crystal; space group; system; theory; volume [Å³ per atom]
Co3Ni3Sn4TeS3; Cm; -0.8% uniaxial strain along [010]; GGA-PBE; 16.9